Computed values

The reaction SiH3* + H* → SiH2* + H2(g) (elimination from an adsorbed fragment; the group's H leaves with the other site's H) at two bonded surface atoms (Si-SiH3 and Si-H) on H-terminated Si(110) except at the reaction site (1.25 nm² simulation cell) was studied in HSE06-D3(BJ)//r2SCAN+rVV10 with a ωB97M-V cluster correction (remark: not checked against measurements; the path's product lies well above the lowest), where its reverse barrier (from the adsorbed products) equals 0.30 eV. Within r2SCAN meta-GGA, regular Si-O bonding site near the all-amorphous interface of SiO₂ on InGaZnO₄ (0.1 Å into the amorphous InGaZnO4 from interface 2, total charge 0, reaction: Si-O + H2O → Si-OH + H-O) (remark: one path at one site in one model; the products have a lower arrangement; not checked against measurements) is found to have a reverse barrier of 1.00 eV and a reaction energy (final less initial state) of 0.56 eV. Within HSE06-D3(BJ)//r2SCAN+rVV10, the etch step *Al + *NH2 + HCl(g) → *Al-Cl + NH3(g) (HCl turning NH2 into NH3) on AlN(0001) with 75% of the top-layer Al atoms terminated by NH₂ and 25% by NH₃ (lateral cell size: 1.00 nm²) (remark: not checked against measurements; a higher saddle may lie on the way; a lower path may exist; the polar slab has an unscreened field; the saddle covers only a later part of the step; the saddle covers only part of the step; the saddle may be that of another motion) is found to have a reverse barrier (from the adsorbed products) of 1.39 eV. a threefold-coordinated Si with two C and one N neighbours and an unpaired dangling bond, near the nitrided SiO₂/4H-SiC(11-20) interface (0.6 Å into the 4H-SiC from interface 2, total charge 0, reaction: Si• + H2 → Si-H + H) was studied in HSE06 hybrid DFT (remark: one path at one site in one model; the end was held apart, and is no minimum; a doubtful saddle; no saddle lies above both ends; this method missed its lab check), where its reverse barrier equals 0.00 eV. Within r2SCAN+rVV10, the etch step *In + *OH + HCl(g) → *In-Cl + H2O(g) (HCl turning OH into H2O, with its Cl going to In; once the site has reacted with 1 HCl) on clean a-InGaZnO₄ (in-plane supercell area: 1.16 nm2) (remark: not checked against measurements; one patch of a glass that a learned potential made; other bonds change too; the reference surface relaxed to a lower form) is found to have a reverse barrier (from the adsorbed products) of 1.15 eV and an overall barrier (largest rise from any state to a later one, desorption included) of 1.26 eV. The reaction O-H* + SiMe3(NC4H8) → O-SiMe3* + pyrrolidine (first ligand exchange) on hydroxylated α-cristobalite SiO₂(101) with 4.9 single silanols per nm² (1.63 nm² simulation cell) was studied in r2SCAN+rVV10 (remark: this method missed its lab check on barriers; a higher saddle may lie on the way; a lower path may exist; the by-product is still bonded), where its reverse barrier (from the adsorbed products) equals 0.02 eV. The reaction In (second layer) + Si (top layer) → In (top layer) + Si (second layer) (direct exchange between the top two layers; the two bonded atoms swap places directly, with no adatom or vacancy to help) on adsorbate-free Si(001)-(2×1) strained biaxially by −1.5% in the surface plane (2.29 nm² simulation cell) was studied in rev-vdW-DF2//r2SCAN+rVV10 (remark: not checked against measurements; its electronic state is in doubt; the surface rearranged as it relaxed), where its reverse barrier equals 1.40 eV. O-vacancy defect near the interface of an amorphous Al₂O₃ film on amorphous InGaZnO₄ (1.5 Å into the amorphous InGaZnO4 from interface 1, total charge +2, reaction: H in the O vacancy + H on a nearby anion → the vacancy + H2) was studied in HISS (remark: one path at one site in one model; the products have a lower arrangement; not checked against measurements), where its reverse barrier equals 0.05 eV and its reaction energy (final less initial state) equals 1.39 eV. Within r2SCAN meta-GGA, an O vacancy near the interface of amorphous HfO2 on amorphous InGa3Zn2O8 (0.2 Å into the amorphous HfO2 from interface 1, total charge 0, reaction: the O vacancy + H2 → 2 H on its cations) (remark: one path at one site in one model; the products have a lower arrangement; not checked against measurements) is found to have a reverse barrier of 0.87 eV. Within HISS, a regular Hf-O bond near the interface of HfO2/nitrided SiO2 on Si(001) (1.1 Å into the amorphous SiO2 from interface 2, the first interface of SiO2 with HfO2, total charge 0, reaction: Hf-O + H2O → Hf-OH + H-O) (remark: one path at one site in one model; the end is hardly a minimum; no saddle lies above both ends; not checked against measurements) is found to have a reverse barrier of 0.00 eV. Within HSE06-D3(BJ)//r2SCAN+rVV10 with a ωB97M-V cluster correction, the etch step (*Si)GeF3 + *Si-F → *Si + *Si + GeF4(g) (GeF4 leaving, with a neighbour's F; once the site has reacted with 2 F2) on Si₀.₅Ge₀.₅(100)(2×1) with one F per dimer atom (initial bond lengths at one Ge site: Ge–F 1.70, 1.74, 1.75 Å, Ge–Si 2.38 Å, cell area 1.22 nm²) (remark: r2SCAN+rVV10 missed its lab check on barriers; a higher saddle may lie on the way; a lower path may exist; one random arrangement of the alloy; other bonds change too; the saddle covers only a later part of the step; the saddle covers only part of the step) is found to have a reverse barrier (from an intermediate) of 0.87 eV. Within r2SCAN+rVV10, the etch step *HfF4 + *O + HF(g) + H2O(g) → *HfF4-F + *O-H + H2O(g) (HF splitting its H-F bond over HfF4 and O, with H2O as the proton's relay) on amorphous HfO₂ surface with an F coverage of 6.7 nm⁻² (initial bond lengths at one Hf site: Hf–O 1.96, 2.03, 2.03 Å, Hf–F 2.16, 2.18, 2.25, 2.43 Å, cell area 1.19 nm²) (remark: not checked against measurements; a barrierless path may exist; a higher saddle may lie on the way; one patch of a glass that a learned potential made; one site of one small amorphous model; other bonds change too; the product isn't quite the equation's; the saddle covers only a later part of the step; the saddle covers only part of the step; the surface is metastable, as it has a lower form) is found to have a reverse barrier (from the adsorbed products) of 0.30 eV. Within r2SCAN+rVV10, a Si dangling bond (backed by two N and one O) near the interface of Si4O5N2 on Si(001) (4.1 Å into the amorphous Si4O5N2 from interface 1, total charge 0, reaction: Si• + NH3 → Si-NH2 + H) (remark: one path at one site in one model; the bonds that change differ from those named; not checked against measurements) is found to have a reverse barrier of 0.15 eV. a Ge dangling bond (backed by three Ge) near the interface of GeO2 on Ge(001) (1.5 Å into the Ge from interface 2, total charge 0, reaction: Ge• + HF → Ge-F + H) was studied in HSE06 hybrid DFT (remark: one path at one site in one model; the released atom ends up bonded, not free; more than one step, with one saddle converged; not checked against measurements), where its reverse barrier equals 0.63 eV. Within LC-ωPBE, a Si dangling bond backed by two O and one Si near the SiO₂/Si(111) interface (1.4 Å into the amorphous SiO2 from interface 1, total charge 0, reaction: Si• + NH3 → Si-NH2 + H) (remark: one path at one site in one model; the released atom ends up bonded, not free; an end point may not be fully relaxed; more than one step, with one saddle converged; the path dips below its end; not checked against measurements) is found to have a reverse barrier of 1.07 eV. an O vacancy near the interface of Al2O3 on GaN(0001) (0.8 Å into the amorphous Al2O3 from interface 1, the Ga face, (0001), of GaN against Al2O3, total charge +1, reaction: H in the O vacancy → the vacancy + H on a nearby anion) was studied in HISS (remark: one path at one site in one model; the products have a lower arrangement; not checked against measurements), where its reverse barrier equals 0.81 eV and its reaction energy (final less initial state) equals 1.78 eV. regular Zn-O bonding site near the all-amorphous interface of Al₂O₃ on InGaZn₄O₇ (0.1 Å into the amorphous InGaZn4O7 from interface 2, total charge 0, reaction: Zn-O + H2O → Zn-OH + H-O) was studied in RPBE (remark: one path at one site in one model; the bonds that change differ from those named; an end point may not be fully relaxed; more than one step, with one saddle converged; the path dips below its end; not checked against measurements), where its reverse barrier equals 0.97 eV. Within r2SCAN+rVV10, V_O near the Al₂O₃/Al₀.₂₅Ga₀.₇₅N(0001) interface (0.8 Å into the amorphous Al2O3 from interface 1, the Ga face, (0001), of Al0.25Ga0.75N against Al2O3, total charge 0, reaction: the O vacancy + H2 → 2 H on its cations) (remark: one path at one site in one model; an end point may not be fully relaxed; more than one step, with one saddle converged; the path dips below its end; the products have a lower arrangement; not checked against measurements) is found to have a reverse barrier of 0.88 eV. Within HSE06-D3(BJ)//r2SCAN+rVV10, the etch step *Zn + *SH + HBr(g) → *Zn-Br + H2S(g) (HBr turning SH into H2S) on zinc-blende ZnS(110), with one H2S for each top Zn, a third of them split into SH and H (in-plane supercell area: 1.22 nm2) (remark: not checked against measurements; a barrierless path may exist; the product is barely a minimum; the reference surface relaxed to a lower form; the saddle covers only part of the step) is found to have a reverse barrier (from the adsorbed products) of 0.00 eV. Within HISS, an O vacancy near the interface of amorphous Al2O3 on amorphous In3GaZn2O8 (6.6 Å into the amorphous In3GaZn2O8 from interface 2, total charge 0, reaction: the O vacancy + H2 → 2 H on its cations) (remark: one path at one site in one model; the H2 is bound to the site; an end point may not be fully relaxed; may include a change elsewhere in the stack; more than one step, with one saddle converged; not checked against measurements) is found to have a reverse barrier of 1.40 eV. Within r2SCAN+rVV10, the etch step *ReCl4 + *Cl → ReCl5(g) (the Re is an adatom, and takes Cl from the terrace) on Re(0001) with 5.7×10¹⁴ Cl/cm² on its terrace (in-plane supercell area: 1.05 nm2) (remark: not checked against measurements; a structure isn't fully relaxed; the saddle may be that of another motion) is found to have a reverse barrier (from the adsorbed products) of 0.20 eV. The etch step CH3F(g) → CH3 (on 1 O) + F (on 1 Ti) (CH3F breaking its C-F bond) on adsorbate-free anatase TiO₂(001) (in-plane supercell area: 1.28 nm2) was studied in rev-vdW-DF2//r2SCAN+rVV10 (remark: not checked against measurements; a higher saddle may lie on the way; the saddle covers only a later part of the step; the saddle covers only part of the step), where its reverse barrier equals 2.94 eV. Within ωB97M-V//r2SCAN+rVV10, the etch step *GaF + HF(g) → *GaF-F + H (on 1 N) (HF splitting its H-F bond) on GaN(0001), with three F for every four top Ga atoms (site with one N atom initially bonded to four Ga atoms (1.95, 1.95, 1.95, 1.97 Å), 1.05 nm² surface cell) (remark: not checked against measurements; a higher saddle may lie on the way; a lower path may exist; the polar slab has an unscreened field; the saddle covers only a later part of the step; the saddle covers only part of the step) is found to have a reverse barrier of 0.79 eV. The etch step *Ti + *NH2 + HF(g) → *Ti-F + NH3(g) (HF turning NH2 into NH3; once the site has reacted with 2 HF) on bare TiN(100) (1.16 nm² cell) was studied in rev-vdW-DF2//r2SCAN+rVV10 (remark: not checked against measurements; a barrierless path may exist; a higher saddle may lie on the way; its electronic state is in doubt; the saddle covers only a later part of the step; the saddle covers only part of the step), where its reverse barrier (from the adsorbed products) equals 0.39 eV.